DFT results

| Formula | Symmetry | System | Method | Result | measured |
|---|---|---|---|---|---|
| strontium titanate | R3̄c | - | r²SCAN | density 5.11 g/cm³; cohesive energy 6.45 eV/atom | SrTiO3 (Pm-3m): density 5.12 g/cm³ (293 K) |
| MgFeO(AsO₄) | C2/c | - | PBE+U | density 3.96 g/cm³ | - |
| HgS₂O₇ | P2₁ | - | r²SCAN | density 4.06 g/cm³; energy above competing phases 9 meV/atom; cohesive energy 3.77 eV/atom | - |
| fluorite-type AuGa₂ | - | - | r²SCAN | density 9.85 g/cm³; cohesive energy 3.26 eV/atom; states at Fermi level 0.28 per eV per atom | - |
| KLaTc2O6 | P4/mmm | - | r²SCAN | density 6.28 g/cm³; energy above competing phases -65 meV/atom; cohesive energy 5.76 eV/atom | - |
| Ba(OH)F·H₂O | Pmm2 | - | r2SCAN+rVV10 | density 4.59 g/cm³; energy above competing phases 50 meV/atom; cohesive energy 4.30 eV/atom | - |
| UGa₂Al | P4/mmm | - | r²SCAN | density 8.68 g/cm³; energy above competing phases 1 meV/atom; cohesive energy 4.04 eV/atom; states at Fermi level 0.43 per eV per atom | - |
| double perovskite Ba₂CoMoO₆ | - | - | PBE | density 6.54 g/cm³; energy above competing phases 58 meV/atom; cohesive energy 5.59 eV/atom; states at Fermi level 0.41 per eV per atom | - |
| Ca₇YIr₂ | Fd3̄m | - | PBE | density 3.66 g/cm³; energy above competing phases 190 meV/atom; cohesive energy 3.35 eV/atom; states at Fermi level 0.56 per eV per atom | - |
| Cs₂MnO₃ | C2/m | - | r2SCAN+U | density 4.59 g/cm³ | - |
| Bi₅Se₂S₃I₅ | Cm | - | r²SCAN | density 6.04 g/cm³; energy above competing phases 25 meV/atom; cohesive energy 2.57 eV/atom | - |
| LiMn₂VO₆ | R3 | - | r2SCAN+rVV10 | density 4.61 g/cm³; energy above competing phases 26 meV/atom; cohesive energy 5.39 eV/atom | - |
| Rb2CaSi4 | P21/m | - | r²SCAN | density 2.56 g/cm³; energy above competing phases 29 meV/atom; cohesive energy 3.41 eV/atom | - |
| potassium orthovanadate | I4̄2m | - | r²SCAN | density 2.61 g/cm³; energy above competing phases 57 meV/atom; cohesive energy 4.64 eV/atom | - |
| vanadium borate | Pnma | - | PBE | density 3.88 g/cm³; energy above competing phases 47 meV/atom; cohesive energy 6.48 eV/atom; states at Fermi level 0.17 per eV per atom | - |
| LiLuCl2 | P63/mmc | no spin | r²SCAN | density 5.48 g/cm³; cohesive energy 3.78 eV/atom | - |
| CaYFeH₅ | Imm2 | - | r²SCAN | density 3.82 g/cm³; energy above competing phases 117 meV/atom; cohesive energy 3.34 eV/atom | - |
| bismuth sulfoiodide | F4̄3m | - | r²SCAN | density 5.34 g/cm³; energy above competing phases 7 meV/atom; cohesive energy 2.64 eV/atom | BiSI (paraelectric phase I, Pnma): density 6.6 g/cm³ |
| skutterudite EuFe₄P₁₂ | - | - | r²SCAN | density 5.25 g/cm³; energy above competing phases -12 meV/atom; cohesive energy 4.14 eV/atom; states at Fermi level 0.22 per eV per atom | - |
| FeNbMoO₇ | P6₃ | - | r²SCAN | density 3.03 g/cm³; cohesive energy 5.88 eV/atom | - |
| LiMnRhO₄ | Imma | - | r²SCAN | density 5.30 g/cm³; energy above competing phases -29 meV/atom; cohesive energy 4.85 eV/atom | - |
| Na₂ZrS₃ | C2/m | - | r²SCAN | density 3.07 g/cm³; energy above competing phases -65 meV/atom; cohesive energy 4.50 eV/atom | - |
| CuTe2Cl | P21212 | - | r2SCAN+rVV10 | density 5.17 g/cm³; energy above competing phases 21 meV/atom; cohesive energy 2.96 eV/atom | - |
| CsFeGeO₄ | Cc | - | r2SCAN+U | density 4.22 g/cm³; energy above competing phases 18 meV/atom | - |